{"formula": "CsCu4Se3", "sg": "P4/mmm", "case": "(102) face", "xc": "r2SCAN meta-GGA", "surface energy [J/m²]": 0.21}
{"formula": "Zn2Ni3SnO8", "sg": "C2/m", "xc": "r2SCAN meta-GGA", "bulk modulus B [GPa]": 180}
{"formula": "Tl2MnCl4", "sg": "I4/mmm", "case": "(001) face", "xc": "r2SCAN+rVV10", "surface energy [J/m²]": 0.19}
{"formula": "PbCd2O4", "sg": "Pbam", "case": "(111) face", "xc": "r2SCAN meta-GGA", "ionization potential (IP) [eV]": 6.19}
{"formula": "Ca2LaGeN", "sg": "P4/mmm", "case": "(110) face", "xc": "r2SCAN meta-GGA", "surface energy [J/m²]": 0.84}
{"formula": "HgCd3Se4", "sg": "P-43m", "xc": "the study of doping limits (r2SCAN+rVV10, against HSE06's band edges)", "n-type doping limit below the CBM [eV]": -0.57, "p-type Fermi-level pinning energy above the valence-band maximum [eV]": -0.09, "minimum of the electron and hole doping limits [eV]": -0.57}
{"formula": "CrBe4Al", "sg": "P-3m1", "xc": "r2SCAN meta-GGA", "magnetic moment per atom [Bohr magnetons per atom]": 0.00}
{"formula": "CeTmRu", "sg": "Pnma", "xc": "r2SCAN meta-GGA", "atomic volume [Å³/atom]": 24.3}
{"formula": "Rb2PdSe2", "sg": "Immm", "xc": "HSE06 hybrid DFT", "theoretical E_gap [eV]": 1.82}
{"formula": "Ca5Al2Si3O14", "sg": "C2/c", "xc": "r2SCAN meta-GGA", "magnetic moment per atom [Bohr magnetons per atom]": 0.00}
{"formula": "RbBa2Ta3O10", "sg": "P4/mmm", "xc": "r2SCAN+rVV10", "theoretical density [g/cm^3]": 7.28, "energy above the convex hull of competing phases [meV/atom]": 18, "crystal binding energy relative to isolated atoms [eV per atom]": 6.89}
{"formula": "Cs2SiCl6", "sg": "Fm-3m", "case": "(111) face", "xc": "the study of adsorption in HSE06+D4 (starting from r2SCAN+rVV10's structures)", "ΔE_ads(CO) at the HSE06-D4 level [eV]": -0.16}
{"formula": "Sr16V7WO32", "sg": "P-1", "xc": "r2SCAN+U", "atomic volume [Å³/atom]": 13.4}
{"formula": "BaInIO6", "sg": "P312", "xc": "HSE06 hybrid DFT", "theoretical smallest valence-to-conduction band separation at the same k-point [eV]": 4.23, "theoretical electronic band gap E_g with SOC included [eV]": 4.19}
{"formula": "sodium thiocyanate", "sg": "Pnma", "xc": "the study of doping limits (r2SCAN, against HSE06's band edges)", "n-type doping limit below the CBM [eV]": 2.18, "p-type Fermi-level pinning energy above the valence-band maximum [eV]": 1.16, "larger of the n-type and p-type doping limits [eV]": 2.18}
{"formula": "Ho2AuIn3", "sg": "P3m1", "xc": "r2SCAN meta-GGA", "average vacancy-set energy [eV]": 1.20}